DFT results

When N in a subsurface interstitial site of stepped Mo(321) (N coverage of 1.8 atoms/nm², most favorable site at most 2.15 Å beneath the surface) is calculated with r2SCAN+rVV10 on rescaled rev-vdW-DF2 geometries (remark: the same calculation in rev-vdW-DF2 missed its lab check on pure metals), the absorption energy (N taken from gaseous NH3 minus 3/2 H2, negative if exothermic) is 0.88 eV and the energy relative to N on the surface is 1.59 eV.